Calculated properties

BaSrAg2P2 (space group P-3m1) | r2SCAN+rVV10 | rms atomic displacement of barium per Cartesian direction at 0 K: 0.039 angstrom | rms atomic displacement of strontium per Cartesian direction at 0 K: 0.043 angstrom | rms atomic displacement of silver per Cartesian direction at 0 K: 0.043 angstrom | rms atomic displacement of phosphorus per Cartesian direction at 0 K: 0.055 angstrom
cubic AlCuMn4Se8 (space group No. 216) | r2SCAN meta-GGA | rms atomic displacement of copper per Cartesian direction at 0 K: 0.050 angstrom | rms atomic displacement of manganese per Cartesian direction at 0 K: 0.047 angstrom | rms atomic displacement of aluminum per Cartesian direction at 0 K: 0.053 angstrom | rms atomic displacement of selenium per Cartesian direction at 0 K: 0.044 angstrom
antiperovskite Ca3SnO (space group Pm-3m) | r2SCAN meta-GGA | rms atomic displacement of calcium per Cartesian direction at 0 K: 0.052 angstrom | rms atomic displacement of tin per Cartesian direction at 0 K: 0.039 angstrom | rms atomic displacement of oxygen per Cartesian direction at 0 K: 0.059 angstrom
monoclinic As4Ba2CaIn2 (space group No. 12) | r2SCAN+rVV10 | rms atomic displacement of barium per Cartesian direction at 0 K: 0.042 angstrom | rms atomic displacement of calcium per Cartesian direction at 0 K: 0.054 angstrom | rms atomic displacement of indium per Cartesian direction at 0 K: 0.041 angstrom | rms atomic displacement of arsenic per Cartesian direction at 0 K: 0.045 angstrom
cubic Ca3In2O12Si3 (space group No. 230) | r2SCAN meta-GGA | rms atomic displacement of calcium per Cartesian direction at 0 K: 0.047 angstrom | rms atomic displacement of indium per Cartesian direction at 0 K: 0.032 angstrom | rms atomic displacement of silicon per Cartesian direction at 0 K: 0.039 angstrom | rms atomic displacement of oxygen per Cartesian direction at 0 K: 0.053 angstrom
NiRhTeO6 (space group P42nm) | r2SCAN+U | rms atomic displacement of nickel per Cartesian direction at 0 K: 0.037 angstrom | rms atomic displacement of rhodium per Cartesian direction at 0 K: 0.028 angstrom | rms atomic displacement of tellurium per Cartesian direction at 0 K: 0.027 angstrom | rms atomic displacement of oxygen per Cartesian direction at 0 K: 0.053 angstrom
alpha-stannous sulfide | r2SCAN+rVV10 | rms atomic displacement of tin per Cartesian direction at 0 K: 0.044 angstrom | rms atomic displacement of sulfur per Cartesian direction at 0 K: 0.056 angstrom
monoclinic bismuth titanate niobate (space group No. 4) | r2SCAN meta-GGA | rms atomic displacement of bismuth per Cartesian direction at 0 K: 0.035 angstrom | rms atomic displacement of titanium per Cartesian direction at 0 K: 0.039 angstrom | rms atomic displacement of niobium per Cartesian direction at 0 K: 0.033 angstrom | rms atomic displacement of oxygen per Cartesian direction at 0 K: 0.060 angstrom
tetragonal O5Pd2Y2 (space group No. 84) | r2SCAN meta-GGA | rms atomic displacement of yttrium per Cartesian direction at 0 K: 0.037 angstrom | rms atomic displacement of palladium per Cartesian direction at 0 K: 0.032 angstrom | rms atomic displacement of oxygen per Cartesian direction at 0 K: 0.054 angstrom
orthorhombic B2Ir2La (space group No. 70) | r2SCAN meta-GGA | rms atomic displacement of lanthanum per Cartesian direction at 0 K: 0.037 angstrom | rms atomic displacement of iridium per Cartesian direction at 0 K: 0.027 angstrom | rms atomic displacement of boron per Cartesian direction at 0 K: 0.060 angstrom
orthorhombic disodium selenate (space group No. 70) | r2SCAN meta-GGA | rms atomic displacement of sodium per Cartesian direction at 0 K: 0.069 angstrom | rms atomic displacement of selenium per Cartesian direction at 0 K: 0.040 angstrom | rms atomic displacement of oxygen per Cartesian direction at 0 K: 0.068 angstrom
paramontroseite vanadium(IV) oxide | r2SCAN+U | rms atomic displacement of vanadium per Cartesian direction at 0 K: 0.039 angstrom | rms atomic displacement of oxygen per Cartesian direction at 0 K: 0.053 angstrom
monoclinic Er3NdS6 (space group No. 11) | r2SCAN meta-GGA | rms atomic displacement of neodymium per Cartesian direction at 0 K: 0.035 angstrom | rms atomic displacement of erbium per Cartesian direction at 0 K: 0.034 angstrom | rms atomic displacement of sulfur per Cartesian direction at 0 K: 0.050 angstrom
tetragonal AgBi4F13 (space group No. 82) | r2SCAN meta-GGA | rms atomic displacement of silver per Cartesian direction at 0 K: 0.052 angstrom | rms atomic displacement of bismuth per Cartesian direction at 0 K: 0.033 angstrom | rms atomic displacement of fluorine per Cartesian direction at 0 K: 0.065 angstrom
tetragonal ordered Mg0.5Cd0.5S (space group No. 122) | r2SCAN meta-GGA | rms atomic displacement of magnesium per Cartesian direction at 0 K: 0.060 angstrom | rms atomic displacement of cadmium per Cartesian direction at 0 K: 0.046 angstrom | rms atomic displacement of sulfur per Cartesian direction at 0 K: 0.054 angstrom
cubic Al3Fe2Si (space group No. 227) | r2SCAN meta-GGA | rms atomic displacement of iron per Cartesian direction at 0 K: 0.038 angstrom | rms atomic displacement of aluminum per Cartesian direction at 0 K: 0.050 angstrom | rms atomic displacement of silicon per Cartesian direction at 0 K: 0.047 angstrom
ScNbPd2Sn2 (space group Pmn21) | r2SCAN meta-GGA | rms atomic displacement of scandium per Cartesian direction at 0 K: 0.044 angstrom | rms atomic displacement of niobium per Cartesian direction at 0 K: 0.034 angstrom | rms atomic displacement of palladium per Cartesian direction at 0 K: 0.035 angstrom | rms atomic displacement of tin per Cartesian direction at 0 K: 0.034 angstrom
Sr5Ge2N6 (space group C2/c) | r2SCAN meta-GGA | rms atomic displacement of strontium per Cartesian direction at 0 K: 0.044 angstrom | rms atomic displacement of germanium per Cartesian direction at 0 K: 0.036 angstrom | rms atomic displacement of nitrogen per Cartesian direction at 0 K: 0.061 angstrom
rhombohedral BS2Tl (space group No. 166) | r2SCAN meta-GGA | rms atomic displacement of thallium per Cartesian direction at 0 K: 0.048 angstrom | rms atomic displacement of boron per Cartesian direction at 0 K: 0.060 angstrom | rms atomic displacement of sulfur per Cartesian direction at 0 K: 0.053 angstrom
tetragonal lanthanum nickel borocarbide (space group No. 139) | r2SCAN meta-GGA | rms atomic displacement of lanthanum per Cartesian direction at 0 K: 0.033 angstrom | rms atomic displacement of nickel per Cartesian direction at 0 K: 0.041 angstrom | rms atomic displacement of boron per Cartesian direction at 0 K: 0.060 angstrom | rms atomic displacement of carbon per Cartesian direction at 0 K: 0.057 angstrom
tetragonal Cu2Te4W (space group No. 111) | r2SCAN+rVV10 | rms atomic displacement of copper per Cartesian direction at 0 K: 0.049 angstrom | rms atomic displacement of tungsten per Cartesian direction at 0 K: 0.032 angstrom | rms atomic displacement of tellurium per Cartesian direction at 0 K: 0.041 angstrom
orthorhombic CuDyS2 (space group No. 62) | r2SCAN meta-GGA | rms atomic displacement of dysprosium per Cartesian direction at 0 K: 0.035 angstrom | rms atomic displacement of copper per Cartesian direction at 0 K: 0.055 angstrom | rms atomic displacement of sulfur per Cartesian direction at 0 K: 0.050 angstrom
B20 CoGe (space group P213) | r2SCAN meta-GGA | rms atomic displacement of cobalt per Cartesian direction at 0 K: 0.040 angstrom | rms atomic displacement of germanium per Cartesian direction at 0 K: 0.038 angstrom
Ba5Au2O8 (space group I4/mmm) | r2SCAN meta-GGA | rms atomic displacement of barium per Cartesian direction at 0 K: 0.039 angstrom | rms atomic displacement of gold per Cartesian direction at 0 K: 0.030 angstrom | rms atomic displacement of oxygen per Cartesian direction at 0 K: 0.060 angstrom
rhombohedral AlNTi2 (space group No. 160) | r2SCAN meta-GGA | rms atomic displacement of titanium per Cartesian direction at 0 K: 0.037 angstrom | rms atomic displacement of aluminum per Cartesian direction at 0 K: 0.053 angstrom | rms atomic displacement of nitrogen per Cartesian direction at 0 K: 0.049 angstrom
β-lithium iodate | r2SCAN meta-GGA | rms atomic displacement of lithium per Cartesian direction at 0 K: 0.086 angstrom | rms atomic displacement of iodine per Cartesian direction at 0 K: 0.040 angstrom | rms atomic displacement of oxygen per Cartesian direction at 0 K: 0.072 angstrom
rhombohedral C4Mg3O12Sr (space group No. 155) | r2SCAN meta-GGA | rms atomic displacement of strontium per Cartesian direction at 0 K: 0.042 angstrom | rms atomic displacement of magnesium per Cartesian direction at 0 K: 0.051 angstrom | rms atomic displacement of carbon per Cartesian direction at 0 K: 0.050 angstrom | rms atomic displacement of oxygen per Cartesian direction at 0 K: 0.060 angstrom
bcc elemental chromium | r2SCAN meta-GGA | rms atomic displacement of chromium per Cartesian direction at 0 K: 0.038 angstrom
Ba3CaIr2O9 (space group P-3m1) | r2SCAN meta-GGA | rms atomic displacement of barium per Cartesian direction at 0 K: 0.037 angstrom | rms atomic displacement of calcium per Cartesian direction at 0 K: 0.042 angstrom | rms atomic displacement of iridium per Cartesian direction at 0 K: 0.025 angstrom | rms atomic displacement of oxygen per Cartesian direction at 0 K: 0.060 angstrom
ZnBeO2 (space group I-42d) | r2SCAN meta-GGA | rms atomic displacement of zinc per Cartesian direction at 0 K: 0.040 angstrom | rms atomic displacement of beryllium per Cartesian direction at 0 K: 0.058 angstrom | rms atomic displacement of oxygen per Cartesian direction at 0 K: 0.050 angstrom
Zn4OS3 (space group P-43m) | r2SCAN meta-GGA | rms atomic displacement of zinc per Cartesian direction at 0 K: 0.046 angstrom | rms atomic displacement of oxygen per Cartesian direction at 0 K: 0.056 angstrom | rms atomic displacement of sulfur per Cartesian direction at 0 K: 0.049 angstrom
monoclinic Ca2InPd2 (space group No. 15) | r2SCAN meta-GGA | rms atomic displacement of calcium per Cartesian direction at 0 K: 0.055 angstrom | rms atomic displacement of palladium per Cartesian direction at 0 K: 0.042 angstrom | rms atomic displacement of indium per Cartesian direction at 0 K: 0.040 angstrom